Relaxed structures from a DFT study of interstitial O near the interface of amorphous HfO2 on monolayer MoS2

They can include metastable forms and reference structures, such as a clean host or a free molecule. Learned potentials proposed many of the starting structures, and made any amorphous part.

A periodic cell (H8Hf46Mo16O97S32, charge -2), relaxed in r2SCAN+rVV10:
199
Lattice="12.6898 0 0 0 10.9897 0 0 0 19.6023" pbc="T T T"
S 12.557 10.015 1.445
S 1.445 1.786 1.483
S 4.591 1.791 1.513
S 7.756 1.777 1.485
S 10.952 1.788 1.471
S 3.027 4.533 1.538
S 6.185 4.509 1.528
S 9.36 4.494 1.509
S 12.544 4.511 1.491
S 10.948 7.239 1.463
S 1.445 7.261 1.496
S 4.593 7.282 1.533
S 7.75 7.253 1.495
S 3.031 10.027 1.502
S 6.178 10.032 1.518
S 9.359 10.028 1.456
Mo 9.363 0.863 3.02
Mo 12.533 0.857 3.015
Mo 9.354 6.344 3.033
Mo 12.538 6.348 3.041
Mo 1.433 9.101 3.036
Mo 7.775 9.1 3.035
Mo 10.96 9.095 2.991
Mo 3.006 0.871 3.064
Mo 6.185 0.864 3.063
Mo 1.429 3.603 3.067
Mo 4.605 3.605 3.089
Mo 7.776 3.595 3.066
Mo 10.956 3.598 3.058
Mo 3.02 6.361 3.087
Mo 6.183 6.353 3.074
Mo 4.606 9.11 3.08
S 1.392 1.766 4.599
S 4.595 1.769 4.636
S 7.786 1.754 4.609
S 10.944 1.752 4.592
S 3.015 4.519 4.647
S 6.2 4.524 4.637
S 9.371 4.526 4.612
S 12.53 4.525 4.62
S 1.419 7.278 4.617
S 4.609 7.282 4.645
S 7.785 7.277 4.608
S 10.934 7.279 4.558
S 3 10.03 4.622
S 6.208 10.018 4.625
S 9.384 10.006 4.551
S 12.528 10.009 4.56
H 7.89 3.792 6.832
H 9.569 10.331 6.876
H 11.321 7.046 6.969
O 2.46 1.671 7.108
O 12.308 2.351 7.338
O 12.205 7.165 7.336
O 8.179 3.147 7.49
O 3.598 6.466 7.46
O 4.46 9.314 7.485
O 12.037 10.453 7.462
H 6.527 5.281 7.641
O 9.396 10.95 7.596
O 5.284 3.773 7.739
O 1.553 4.429 7.658
O 7.2 5.975 7.77
O 1.917 9.331 7.838
Hf 3.17 0.054 7.944
O 5.145 0.827 8.043
Hf 3.544 4.624 8.164
O 10.966 4.832 8.157
Hf 11.139 1.076 8.252
Hf 12.66 8.93 8.405
Hf 1.209 2.455 8.534
O 7.52 8.855 8.465
Hf 6.433 2.413 8.637
Hf 0.086 5.479 8.587
Hf 3.309 7.973 8.663
Hf 5.849 9.997 8.832
Hf 9.404 4.109 9.137
O 1.267 7.139 9.139
O 7.348 0.543 9.305
O 9.689 2.137 9.301
O 10.587 8.501 9.271
O 1.979 0.703 9.438
Hf 7.278 7.029 9.428
O 3.054 3.093 9.522
Hf 8.982 10.049 9.49
O 5.295 7.69 9.554
O 7.431 3.949 9.745
O 3.91 10.113 9.739
O 12.424 1.623 9.844
O 9.085 6.02 9.94
O 3.517 5.509 9.993
O 10.693 10.952 9.989
O 0.661 4.058 10.06
O 0.492 9.438 10.317
O 11.974 6.232 10.494
O 5.759 2.34 10.582
O 8.432 8.445 10.828
Hf 10.239 7.382 10.87
O 3.02 7.982 10.87
O 6.119 10.001 10.886
O 10.527 3.703 11.044
Hf 0.894 0.384 11.106
O 6.56 6.077 11.145
Hf 0.872 7.629 11.184
Hf 10.193 1.545 11.275
Hf 2.78 3.866 11.32
Hf 4.595 6.586 11.329
O 8.703 10.889 11.375
Hf 6.771 0.832 11.479
Hf 6.764 4.021 11.625
Hf 12.207 4.511 11.739
Hf 4.097 9.816 11.687
O 8.152 2.367 11.836
O 1.758 2.142 12.049
O 4.701 4.431 12.025
O 1.492 5.392 12.014
O 11.665 8.159 12.11
O 11.971 0.667 12.304
O 2.173 10.227 12.353
O 5.205 8.32 12.493
O 4.879 0.454 12.685
Hf 8.181 9.266 12.756
O 8.279 4.648 12.971
O 9.236 7.32 12.959
O 1.415 7.769 13.056
O 3.673 6.481 13.171
O 9.893 1.592 13.345
O 12.329 3.382 13.405
O 11.845 5.897 13.367
O 7.284 10.97 13.389
O 6.276 2.882 13.478
O 9.928 9.681 13.505
O 2.846 3.83 13.663
Hf 1.913 5.956 14.03
Hf 11.027 7.816 14.045
Hf 11.139 0.213 14.134
Hf 1.345 2.44 14.115
Hf 8.444 2.86 14.073
O 5.991 5.782 14.133
Hf 8.022 6.179 14.324
Hf 1.631 9.38 14.296
Hf 4.774 4.106 14.367
Hf 4.964 7.545 14.359
O 7.116 8.245 14.392
Hf 5.796 0.771 14.497
O 12.275 9.44 14.551
O 1.732 0.443 14.654
O 3.578 9.055 14.809
Hf 11.485 4.657 15.048
O 9.913 6.05 15.128
O 4.502 2.175 15.207
O 0.895 4.515 15.264
O 12.417 1.601 15.354
O 10.112 3.177 15.374
O 7.804 4.408 15.435
O 3.524 5.685 15.45
O 1.536 7.438 15.355
O 7.435 1.689 15.491
O 5.64 10.238 15.744
O 10.112 0.437 15.823
O 9.816 8.642 15.881
O 11.946 6.699 16.022
O 2.146 2.495 16.149
O 5.204 7.697 16.375
O 5.282 4.223 16.543
O 7.787 6.823 16.453
Hf 7.053 8.776 16.569
O 1.61 9.589 16.601
Hf 1.186 0.627 16.717
Hf 3.859 9.429 16.85
Hf 11.123 2.028 16.968
Hf 10.134 7.016 17.033
O 11.735 4.101 17.07
Hf 0.78 7.681 17.145
Hf 4.145 2.345 17.168
Hf 1.124 3.923 17.248
Hf 7.174 4.922 17.224
O 8.016 10.424 17.206
O 12.009 0.01 17.421
O 3.244 0.426 17.379
Hf 7.684 1.459 17.446
Hf 3.743 5.906 17.402
Hf 10.184 10.107 17.366
O 1.503 5.873 17.774
O 3.029 7.82 17.797
O 5.758 1.485 17.945
O 11.583 8.291 17.907
O 0.382 2.174 17.981
O 3.151 3.954 18.031
O 7.838 3.334 18.101
O 9.692 1.197 18.171
O 9.137 5.573 18.167
O 8.933 8.392 18.244
O 5.621 9.278 18.165
O 5.603 5.938 18.442
H 9.513 4.774 18.554
H 5.848 10.118 18.589
H 5.776 6.774 18.895
H 8.782 8.114 19.155

A periodic cell (H8Hf46Mo16O97S32, charge +2), relaxed in r2SCAN+rVV10:
199
Lattice="12.6898 0 0 0 10.9897 0 0 0 19.6023" pbc="T T T"
S 1.428 1.556 1.534
S 4.577 1.565 1.543
S 7.736 1.559 1.5
S 10.95 1.557 1.516
S 6.158 4.297 1.532
S 9.351 4.276 1.518
S 12.536 4.279 1.524
S 1.434 7.037 1.528
S 7.738 7.034 1.498
S 10.943 7.019 1.473
S 3.021 9.803 1.528
S 6.157 9.81 1.542
S 9.353 9.813 1.48
S 12.557 9.802 1.48
S 3.004 4.3 1.571
S 4.569 7.059 1.567
Mo 9.337 0.642 3.034
Mo 9.34 6.129 3.037
Mo 7.761 8.875 3.041
Mo 10.956 8.868 3.004
Mo 2.998 0.639 3.099
Mo 6.168 0.648 3.088
Mo 12.527 0.625 3.072
Mo 1.417 3.377 3.111
Mo 4.593 3.384 3.11
Mo 7.757 3.385 3.064
Mo 10.935 3.381 3.08
Mo 3.001 6.129 3.114
Mo 6.171 6.132 3.084
Mo 12.522 6.121 3.06
Mo 1.426 8.876 3.069
Mo 4.592 8.885 3.107
S 9.373 9.771 4.539
S 1.404 1.534 4.641
S 10.899 1.528 4.608
S 7.769 1.557 4.62
S 6.195 4.306 4.64
S 9.343 4.312 4.62
S 12.505 4.307 4.635
S 1.401 7.042 4.641
S 7.776 7.057 4.608
S 10.917 7.051 4.566
S 2.994 9.806 4.63
S 6.205 9.796 4.637
S 12.518 9.768 4.58
S 4.589 1.551 4.659
S 3.009 4.298 4.67
S 4.602 7.046 4.657
H 8.935 10.057 6.715
O 1.922 10.804 7.094
O 11.954 2.492 7.214
H 8.992 3.415 7.18
H 10.966 7.203 7.202
O 11.712 10.581 7.204
O 2.593 2.522 7.313
H 6.259 5.444 7.403
O 11.89 7.399 7.402
O 8.999 10.774 7.354
Hf 10.586 1.149 7.547
O 6.757 6.276 7.505
O 1.469 4.837 7.619
O 1.685 9.53 7.58
O 3.625 6.502 7.655
O 5.351 3.861 7.795
O 8.893 2.776 7.908
O 4.09 9.902 8.085
O 5.248 1.133 8.192
Hf 3.521 4.535 8.23
Hf 0.83 2.936 8.278
O 11.035 4.897 8.397
Hf 12.365 9.199 8.384
Hf 3.23 0.961 8.477
O 7.489 8.931 8.518
Hf 0.067 5.855 8.634
Hf 3.223 8.14 8.612
Hf 6.664 2.629 8.668
Hf 5.907 10.181 8.855
O 1.195 7.618 8.979
O 1.048 1.226 9.243
O 7.465 0.627 9.288
Hf 7.176 6.957 9.27
O 10.42 0.67 9.441
O 9.123 6.413 9.443
O 10.61 8.802 9.411
Hf 8.992 10.034 9.448
O 5.238 7.98 9.528
O 7.474 4.432 9.569
O 3.149 2.968 9.663
Hf 9.607 4.375 9.678
O 0.599 4.219 9.905
O 3.616 5.425 10.146
O 0.357 9.783 10.21
O 3.084 0.204 10.366
O 5.955 2.525 10.509
O 12.229 6.556 10.527
O 11.129 3.145 10.603
O 2.99 8.232 10.713
O 5.693 10.561 10.767
O 8.404 8.498 10.881
O 8.541 2.633 10.983
Hf 10.185 7.313 11.002
Hf 1.103 0.536 11.138
O 6.439 6.177 11.105
Hf 0.83 8.071 11.18
Hf 10.286 1.532 11.342
Hf 4.54 6.885 11.263
O 8.841 10.9 11.344
Hf 7.064 1.028 11.429
O 10.261 5.308 11.406
Hf 2.967 3.882 11.49
Hf 6.823 4.132 11.583
Hf 12.218 4.631 11.691
Hf 3.955 10.146 11.871
O 1.506 5.264 12.026
O 1.735 2.249 12.105
O 11.603 8.316 12.138
O 12.002 0.708 12.204
O 4.882 4.191 12.312
O 5.153 8.543 12.444
O 1.916 10.121 12.395
Hf 8.232 9.259 12.793
O 6.837 2.382 13.041
O 8.185 4.633 13.047
O 9.272 7.35 13.007
O 1.469 7.799 13.013
O 4.441 0.559 13.088
O 3.726 6.483 13.126
O 7.051 10.816 13.157
O 9.773 1.653 13.31
O 12.262 3.507 13.395
O 12.146 6.092 13.615
O 9.913 9.796 13.572
O 2.807 3.915 13.714
Hf 1.786 6.002 13.986
Hf 11.047 7.898 14.093
Hf 11.153 0.316 14.158
Hf 1.304 2.532 14.157
O 6.002 5.909 14.2
Hf 8.512 2.97 14.311
Hf 4.998 7.699 14.304
Hf 8.033 6.242 14.41
O 7.157 8.276 14.386
Hf 1.569 9.388 14.367
Hf 5.857 0.836 14.453
Hf 4.642 4.405 14.482
O 1.684 0.475 14.648
O 12.228 9.544 14.58
O 3.535 9.068 14.798
O 4.782 2.445 15.175
Hf 11.545 4.727 15.163
O 9.966 6.109 15.15
O 0.92 4.507 15.315
O 12.428 1.699 15.373
O 1.361 7.482 15.361
O 7.495 1.728 15.545
O 10.161 3.218 15.485
O 7.772 4.483 15.527
O 3.419 5.767 15.476
O 5.685 10.269 15.686
O 10.16 0.494 15.839
O 9.911 8.661 15.896
O 2.241 2.527 16.123
O 5.213 7.763 16.338
O 11.972 6.537 16.354
O 7.821 6.894 16.486
O 5.263 4.459 16.634
Hf 7.051 8.854 16.586
O 1.625 9.619 16.629
Hf 1.25 0.659 16.716
Hf 3.868 9.456 16.829
Hf 11.203 2.045 17.058
Hf 4.206 2.389 17.127
Hf 10.159 7.058 17.114
O 11.812 4.056 17.163
Hf 0.809 7.682 17.231
O 8.055 10.476 17.19
O 3.316 0.469 17.313
Hf 1.202 3.931 17.292
Hf 7.169 5.034 17.344
O 12.052 0.067 17.434
Hf 3.775 5.934 17.448
Hf 10.24 10.134 17.377
Hf 7.725 1.506 17.515
O 1.596 5.874 17.849
O 3.046 7.864 17.803
O 5.785 1.513 17.958
O 0.515 2.165 18.025
O 11.605 8.397 17.953
O 3.22 3.941 18.071
O 9.724 1.229 18.225
O 7.8 3.397 18.16
O 9.148 5.62 18.246
O 5.625 9.365 18.153
O 8.956 8.457 18.278
O 5.639 6.101 18.528
H 5.821 10.241 18.521
H 9.527 4.801 18.588
H 5.788 6.984 18.891
H 8.82 8.215 19.199

A periodic cell (H8Hf46Mo16O97S32), relaxed in r2SCAN+rVV10:
199
Lattice="12.6898 0 0 0 10.9897 0 0 0 19.6023" pbc="T T T"
S 1.118 1.924 1.436
S 7.366 1.929 1.418
S 10.602 1.942 1.425
S 12.209 4.667 1.43
S 1.097 7.394 1.434
S 10.594 7.362 1.435
S 8.986 10.133 1.373
S 12.2 10.135 1.373
S 2.676 10.159 1.443
S 4.24 1.919 1.46
S 5.824 4.631 1.497
S 2.676 4.656 1.482
S 8.969 4.66 1.467
S 4.251 7.398 1.468
S 7.398 7.376 1.451
S 5.81 10.171 1.465
Mo 8.954 0.974 2.912
Mo 12.22 0.969 2.944
Mo 10.599 9.232 2.931
Mo 2.664 0.999 3.019
Mo 5.824 0.999 3.015
Mo 1.077 3.737 3.018
Mo 4.247 3.729 3.043
Mo 7.417 3.73 3.032
Mo 10.594 3.799 2.983
Mo 2.671 6.491 3.023
Mo 5.828 6.481 3.031
Mo 8.993 6.484 3.014
Mo 12.197 6.487 2.998
Mo 1.078 9.233 2.975
Mo 4.247 9.233 3.016
Mo 7.41 9.225 2.97
S 10.559 1.893 4.326
S 10.595 7.429 4.533
S 9.008 10.146 4.464
S 12.167 10.14 4.494
S 1.055 1.892 4.559
S 4.248 1.895 4.591
S 7.433 1.879 4.56
S 2.66 4.657 4.588
S 5.836 4.655 4.598
S 9.012 4.661 4.584
S 12.181 4.667 4.571
S 1.082 7.419 4.558
S 4.249 7.412 4.589
S 7.417 7.421 4.57
S 2.652 10.149 4.566
S 5.844 10.143 4.565
O 10.385 1.868 5.82
H 8.875 10.054 6.785
O 2.563 1.632 7.134
H 9.142 3.052 7.242
H 11.308 7.068 7.151
H 6.491 5.212 7.448
O 12.229 7.166 7.427
O 12.171 10.453 7.427
O 9.385 10.505 7.46
O 6.835 6.113 7.578
O 3.776 6.411 7.552
O 4.523 9.393 7.631
Hf 10.943 0.951 7.678
O 5.487 3.647 7.743
O 1.773 4.433 7.678
O 12.28 2.331 7.797
O 2.038 9.397 7.945
Hf 3.27 0.07 8.113
O 5.31 0.834 8.129
O 9.027 2.598 8.092
Hf 3.791 4.561 8.237
O 11.143 4.73 8.412
Hf 1.398 2.513 8.465
O 7.589 8.813 8.527
Hf 0.082 8.942 8.477
Hf 0.248 5.491 8.604
Hf 6.698 2.345 8.694
Hf 3.432 7.944 8.69
Hf 5.974 10.022 8.962
O 1.445 7.182 9.092
O 7.555 0.468 9.308
Hf 7.29 6.886 9.292
O 9.2 6.205 9.431
O 10.8 8.626 9.432
O 1.645 0.765 9.477
Hf 9.154 9.86 9.47
O 10.579 0.466 9.563
O 3.229 2.994 9.562
O 7.537 4.18 9.603
Hf 9.676 4.189 9.639
O 5.362 7.797 9.662
O 3.945 10.387 9.933
O 0.873 3.978 10.094
O 3.722 5.401 10.092
O 12.264 6.28 10.421
O 0.601 9.411 10.405
O 6.012 2.312 10.559
O 11.222 3 10.641
Hf 10.3 7.15 10.943
O 3.156 7.952 10.895
O 8.552 8.322 10.855
O 6.249 10.114 10.99
O 8.621 2.466 11.09
O 6.65 6.031 11.134
Hf 1.034 7.574 11.207
Hf 1.155 0.234 11.322
Hf 2.835 3.832 11.345
Hf 10.344 1.394 11.373
O 10.32 5.141 11.436
Hf 4.715 6.586 11.406
O 8.943 10.749 11.38
Hf 7.145 0.869 11.534
Hf 6.912 3.975 11.572
Hf 12.242 4.486 11.687
Hf 4.294 9.832 11.792
O 1.559 5.419 11.979
O 1.844 2.079 12.095
O 11.742 8.011 12.132
O 12.089 0.54 12.249
O 4.897 4.278 12.191
O 5.388 8.284 12.526
O 2.342 10.152 12.455
Hf 8.293 9.136 12.755
O 4.868 0.413 12.852
O 9.34 7.237 13.012
O 6.885 2.338 13.103
O 8.27 4.526 13.069
O 1.581 7.785 13.086
O 3.809 6.38 13.281
O 9.895 1.546 13.363
O 12.393 3.415 13.405
O 7.387 10.799 13.382
O 10.031 9.636 13.524
O 2.813 3.877 13.619
O 12.285 5.988 13.7
Hf 1.841 5.935 14.043
Hf 11.135 7.795 14.049
Hf 11.211 0.164 14.195
Hf 1.401 2.434 14.153
O 6.101 5.775 14.238
Hf 8.606 2.877 14.312
Hf 4.67 4.326 14.412
Hf 8.145 6.138 14.413
Hf 5.12 7.575 14.401
O 7.266 8.167 14.437
Hf 1.72 9.316 14.403
Hf 5.971 0.745 14.472
O 12.356 9.431 14.553
O 1.815 0.395 14.659
O 3.667 8.964 14.862
O 4.812 2.356 15.104
Hf 11.643 4.644 15.222
O 10.093 6.056 15.16
O 12.527 1.579 15.364
O 1.01 4.409 15.353
O 1.476 7.395 15.426
O 10.272 3.129 15.499
O 3.473 5.584 15.546
O 7.57 1.679 15.584
O 7.934 4.399 15.555
O 5.779 10.169 15.716
O 10.231 0.394 15.861
O 10.002 8.606 15.926
O 2.341 2.452 16.12
O 5.334 7.649 16.407
O 12.088 6.401 16.461
O 7.936 6.803 16.511
O 5.377 4.329 16.638
Hf 7.184 8.765 16.602
Hf 1.361 0.574 16.724
O 1.734 9.538 16.654
Hf 3.993 9.376 16.878
Hf 11.306 1.945 17.053
Hf 4.318 2.333 17.103
Hf 10.27 6.995 17.126
O 11.917 3.94 17.201
O 8.148 10.4 17.234
O 3.427 0.39 17.308
Hf 1.31 3.842 17.315
Hf 7.274 4.942 17.345
Hf 0.918 7.591 17.291
Hf 10.334 10.053 17.418
O 12.154 10.966 17.426
Hf 7.817 1.431 17.536
Hf 3.876 5.829 17.489
O 3.146 7.772 17.822
O 5.872 1.441 17.942
O 1.707 5.777 17.905
O 0.629 2.062 18.019
O 11.71 8.335 17.971
O 3.326 3.838 18.098
O 9.831 1.15 18.229
O 7.9 3.318 18.187
O 9.29 5.509 18.199
O 5.758 9.242 18.183
O 9.058 8.375 18.304
H 9.685 4.698 18.539
O 5.742 6.022 18.529
H 5.968 10.085 18.612
H 5.89 6.913 18.878
H 8.899 8.149 19.225

A periodic cell (H8Hf46Mo16O97S32, charge +1, net moment 1 μB), relaxed in HSE06+D3(BJ):
199
Lattice="12.6898 0 0 0 10.9897 0 0 0 19.6023" pbc="T T T"
S 1.307 1.476 1.532
S 4.465 1.484 1.528
S 7.636 1.479 1.508
S 10.837 1.484 1.54
S 2.886 4.218 1.542
S 6.054 4.214 1.521
S 9.248 4.202 1.526
S 12.416 4.207 1.52
S 1.311 6.964 1.499
S 4.461 6.98 1.532
S 7.639 6.965 1.498
S 10.828 6.952 1.485
S 2.905 9.735 1.503
S 6.059 9.737 1.528
S 9.24 9.741 1.507
S 12.429 9.737 1.484
Mo 9.225 0.565 3.042
Mo 7.647 3.308 3.049
Mo 6.061 6.055 3.047
Mo 9.231 6.053 3.029
Mo 12.415 6.052 3.036
Mo 1.315 8.799 3.023
Mo 7.645 8.798 3.031
Mo 10.843 8.796 3.006
Mo 12.417 0.549 3.066
Mo 2.889 0.564 3.066
Mo 6.058 0.567 3.063
Mo 1.305 3.306 3.075
Mo 4.476 3.309 3.07
Mo 10.829 3.312 3.076
Mo 2.888 6.058 3.059
Mo 4.481 8.809 3.051
S 10.813 6.973 4.545
S 9.249 9.688 4.529
S 1.301 1.47 4.603
S 4.473 1.477 4.608
S 7.643 1.481 4.591
S 10.795 1.456 4.591
S 2.897 4.237 4.607
S 6.069 4.232 4.591
S 9.228 4.237 4.592
S 12.412 4.245 4.598
S 1.303 6.979 4.581
S 4.482 6.975 4.59
S 7.652 6.975 4.57
S 2.893 9.705 4.574
S 6.072 9.714 4.594
S 12.425 9.683 4.551
H 8.919 10.075 6.679
H 11.117 7.225 6.97
H 8.976 3.43 7.14
O 11.931 2.501 7.202
O 11.732 10.611 7.223
O 1.869 10.893 7.255
O 2.611 2.624 7.407
H 6.269 5.492 7.416
O 11.963 7.429 7.377
O 9.012 10.754 7.352
Hf 10.573 1.157 7.497
O 6.789 6.301 7.54
O 1.692 9.634 7.526
O 1.478 4.886 7.642
O 3.638 6.52 7.729
O 8.889 2.813 7.881
O 5.369 3.915 7.853
O 4.085 9.969 8.143
O 5.298 1.182 8.2
Hf 0.783 3 8.258
Hf 3.532 4.563 8.284
O 11.102 4.92 8.423
Hf 12.34 9.219 8.39
Hf 3.307 1.132 8.599
Hf 3.262 8.179 8.634
O 7.493 8.961 8.551
Hf 6.705 2.688 8.669
Hf 0.105 5.917 8.65
Hf 5.921 10.226 8.857
O 1.215 7.706 8.983
O 7.489 0.642 9.299
O 1.094 1.348 9.292
Hf 7.21 6.986 9.287
O 10.407 0.71 9.412
O 10.628 8.822 9.412
Hf 9.005 10.062 9.444
O 9.156 6.434 9.463
O 5.255 8.004 9.537
O 7.53 4.453 9.594
Hf 9.659 4.404 9.687
O 3.315 2.966 9.756
O 0.642 4.255 9.909
O 3.626 5.436 10.21
O 0.383 9.853 10.182
O 3.098 0.251 10.418
O 6.023 2.553 10.52
O 11.17 3.172 10.615
O 12.296 6.601 10.552
O 3.019 8.26 10.714
O 5.698 10.601 10.768
O 8.449 8.519 10.893
O 8.588 2.655 10.99
Hf 10.226 7.336 11.009
Hf 1.128 0.584 11.147
O 6.455 6.191 11.101
Hf 0.863 8.158 11.193
Hf 10.316 1.554 11.326
Hf 4.565 6.916 11.268
O 8.874 10.919 11.344
Hf 7.104 1.046 11.427
O 10.319 5.339 11.403
Hf 3.041 3.891 11.556
Hf 6.872 4.148 11.601
Hf 12.273 4.657 11.703
Hf 3.981 10.18 11.898
O 1.784 2.268 12.139
O 1.545 5.238 12.073
O 11.634 8.357 12.133
O 12.027 0.739 12.194
O 4.95 4.186 12.357
O 5.166 8.566 12.45
O 1.919 10.117 12.382
Hf 8.273 9.28 12.8
O 6.896 2.389 13.044
O 9.315 7.374 13.009
O 1.51 7.806 13.01
O 4.475 0.583 13.107
O 8.23 4.652 13.058
O 3.771 6.49 13.127
O 7.075 10.825 13.142
O 9.812 1.675 13.296
O 12.304 3.533 13.404
O 12.182 6.119 13.633
O 9.947 9.819 13.574
O 2.868 3.924 13.747
Hf 1.827 6.021 13.998
Hf 11.191 0.344 14.147
Hf 11.08 7.929 14.091
Hf 1.341 2.555 14.172
O 6.049 5.938 14.204
Hf 8.561 2.987 14.318
Hf 5.036 7.715 14.305
Hf 8.079 6.264 14.426
O 7.196 8.291 14.382
Hf 1.597 9.397 14.373
Hf 5.909 0.858 14.456
Hf 4.695 4.433 14.513
O 12.264 9.575 14.549
O 1.714 0.482 14.646
O 3.564 9.075 14.79
O 4.834 2.459 15.188
Hf 11.59 4.749 15.176
O 10.019 6.144 15.157
O 0.966 4.517 15.319
O 12.467 1.71 15.364
O 1.355 7.502 15.359
O 7.543 1.744 15.546
O 10.209 3.24 15.473
O 7.816 4.508 15.524
O 3.463 5.805 15.479
O 5.719 10.279 15.664
O 10.207 0.509 15.824
O 10.003 8.665 15.887
O 2.274 2.529 16.123
O 5.241 7.791 16.333
O 12.02 6.494 16.424
O 7.86 6.921 16.487
O 5.306 4.491 16.621
Hf 7.063 8.874 16.593
O 1.662 9.627 16.621
Hf 1.289 0.667 16.711
Hf 3.895 9.462 16.825
Hf 11.248 2.046 17.053
Hf 4.244 2.383 17.131
Hf 10.219 7.079 17.132
O 11.862 4.038 17.157
Hf 0.853 7.68 17.247
O 8.097 10.478 17.157
O 3.349 0.476 17.304
Hf 1.243 3.932 17.298
O 12.092 0.081 17.42
Hf 7.223 5.048 17.351
Hf 10.285 10.151 17.361
Hf 7.765 1.509 17.521
Hf 3.814 5.94 17.458
O 1.655 5.871 17.848
O 3.072 7.87 17.788
O 5.823 1.515 17.944
O 11.666 8.412 17.943
O 0.561 2.162 18.012
O 3.266 3.944 18.047
O 7.839 3.398 18.133
O 5.643 9.411 18.131
O 9.761 1.225 18.198
O 9.187 5.627 18.228
O 9.034 8.487 18.273
O 5.682 6.073 18.515
H 5.819 10.282 18.509
H 9.554 4.848 18.652
H 5.837 6.839 19.073
H 8.928 8.344 19.214
